Simulation summary

VGaRu2 (space group P4/mmm) by hybrid DFT (HSE06) → calculated E_g 0.00 eV